[r2SCAN+U+rVV10 and HSE06] NH4Fe(HCO2)Cl2 in C2/c, no. 15 (remark: has imaginary modes): maximum polar LO phonon wavenumber = 3404 1/cm